When GaLuC in P21/m is calculated with r2SCAN meta-GGA, the b lattice parameter is 4.888 Å and the crystallographic density D_x is 9.465 g/cm^3.